r2SCAN run on tetragonal Os₂Al₃ (space group I4/mmm, tetragonal), free-standing [110] nanowire (d = 1.18 nm), 35 atoms per unit cell, composition Al₂₁Os₁₄ (remark: this method missed its lab check on elements' work functions; partly reconstructed from the ideal cut; magnetic here, unlike the bulk, perhaps spuriously) finished: electron work function = 4.32 eV
HSE06 on r2SCAN geometries run on amorphous In-Zn oxide (In:Zn = 1:5), Zn atom (bonded to 4 O; to 5 O without the defect; 3.88 Å from the defect) at interstitial H (charge -1; as a hydroxyl; nearest metals Zn at 2.3 Å, Zn at 2.3 Å, Zn at 2.6 Å, In at 2.6 Å and In at 2.6 Å) (remark: such values missed their lab check; a learned potential made the glass; metals trap two of the electrons, and in HSE06 such forms are almost never as stable as charge +1) finished: ⁶⁷Zn quadrupolar coupling constant C_Q = -21.8 MHz
r2SCAN with half a core hole run on amorphous InGaZnO4 of low density (5.53 g/cm³), O atom (neighbours Ga at 1.82 Å (which has 4 O), Ga at 1.84 Å (4 O), Zn at 1.97 Å (3 O); 2.66 Å from the defect) at an O vacancy (charge 0; the missing O was bonded to 2 Ga and 2 Zn; nearest metals Ga at 1.2 Å, Zn at 1.8 Å, Zn at 1.9 Å, Ga at 2.6 Å and Ga at 2.9 Å), 1 eV broadening, energy scale calibrated to ZnO's measured peak (remark: not checked against measurements; a learned potential made the glass) finished: maximum cross-section σ_max of the 1st of 2 O K-edge absorption peaks = 0.74 Mb, O K-edge XAS intensity at the top of peak 2 of 2 (as a cross section) = 1.52 Mb
r2SCAN+rVV10 run on pristine GaSb(110), etch step *GaBr + HBr(g) → *GaBr-Br + H (on 1 Sb), where Br is shared with Ga (HBr splitting its H-Br bond; once the site has reacted with 1 HBr), simulation cell of 1.58 nm² (remark: the molecule first splits at other atoms; the saddle covers only a later part of the step; charges from the smooth valence density) finished: total Bader charge Q of the gas-derived atoms in the TS structure = -0.84 e
optB88-vdW//rev-vdW-DF2 run on reaction Ta(NH2)Cp(CO)2* → TaCp(NH)(CO)2* + H* on N-terminated ε-TaN(10-11) (remark: the same calculation in rev-vdW-DF2 missed its lab check) finished: forward activation barrier from the adsorbed reactant = 0.45 eV
r2SCAN+rVV10 run on β-Si₃N₄(0001) with surface densities of 6.0 nm⁻² for OH and 6.0 nm⁻² for NH, band of the bend of OH bonded to Si (one mode per cell) at the reacting site after the step O-H* + SiMe3(NMe2) → O-SiMe3* + HNMe2, in-plane cell area of 1.5 nm² (remark: the product may have lower forms) finished: relative weight of the specified vibration in the band = 77 %
r2SCAN run on hexagonal Hf (hafnium) (space group P6₃/mmc, hexagonal), migration of the palladium interstitial finished: Pd magnetic moment at the saddle point = 0 μ_B, defect relaxation volume in the saddle-point configuration = 22.7 Å^3, shortest Pd–Hf separation in the transition-state geometry = 2.43 Å
rev-vdW-DF2 run on the transition state for diffusion of N into the Ni/Si-terminated NiSi(010) surface, axes b < a < c, the most weakly bound atom of an adsorbed layer of 5.2 N atoms/nm² (3 per cell), with the others left on the surface, between its most stable site on the surface and that up to 2.15 Å deep finished: height of N relative to the top atomic plane of the clean surface = -0.16 Å, shortest N–Si distance = 1.78 Å, shortest N–Ni distance = 1.94 Å, r(N···N) to the closest other N in the layer = 2.72 Å, atoms-in-molecules (AIM) charge of nitrogen = -1.80 e
r2SCAN ΔSCF run on amorphous In-Zn-O with In:Zn = 1:1, Zn atom (with a share of the trapped electrons; neighbours O at 1.86, 1.99 and 2.01 Å; nearest metal In at 2.66 Å; 5.62 Å from the defect) at interstitial H (charge -1; as a hydroxyl; nearest metals In at 2.5 Å, In at 2.7 Å, In at 2.8 Å, In at 2.8 Å and In at 3.1 Å) (remark: not checked against measurements; a learned potential made the glass; it may ionize in a larger cell; metals trap two of the electrons, and in HSE06 such forms are almost never as stable as charge +1; without the cell's charged background, about 0.2 eV higher per unit of positive charge) finished: Zn 2p core-level binding energy shift relative to the Zn average in the defect-free film = -0.31 eV
optB88-vdW//rev-vdW-DF2 run on CH₃NC(CH₂)N* on Al-terminated NiAl(100) (remark: the same calculation in rev-vdW-DF2 missed its lab check) finished: formation energy w.r.t. CH₄(g) + NH₃(g) + H₂(g) = 0.67 eV
HSE06 on r2SCAN geometries run on extra Ni atom in borophosphosilicate glass with 3 B and 2 P per 14 Si, +2 charge state, Fermi level at the middle of the gap, averaged over supercells using the most stable site in each (remark: not checked against measurements; the glass is a bond-switching model) finished: incorporation energy relative to an isolated Ni atom = -1.60 eV
HSE06 run on an O vacancy with added H and OH near the interface of GeO2 on Ge(001), 0.4 Å into the amorphous GeO2 from interface 1 (remark: one site in one model; shallow levels aren't counted; a lower structure may be missing) finished: stable charge q for E_V ≤ E_F ≤ E_C of Ge = 0.00 e